First-principles data

With harmonic transition-state theory on RPBE//rev-vdW-DF2, we obtain for the reaction Mo((CH3)3CN)* → Mo* + (CH3)3CN* on Mo/N-terminated β-Mo2N(001) (remark: the program warned about an electronic state; the barrier may be too low, as DFT didn't follow the whole path) a lg(k_fwd/s⁻¹) at 200 °C of 3.2, a lg(k_fwd/s⁻¹) at 300 °C of 5.0 and a lg(k_fwd/s⁻¹) at 400 °C of 6.2.